Crystal, Space group, Theory, Onset of direct absorption at 1 per μm [eV], Calculated onset above band gap [eV], Onset of direct absorption at 10 per μm [eV], Direct absorption at 589 nm [per μm], Efficiency of an ideal solar cell 0.5 μm thick by direct absorption [%]
Rb2Mg3Cl8, #12, r2SCAN+rVV10 shifted to the HSE06 gap, 6.40, 0.15, 7.60, 0.00, 0.0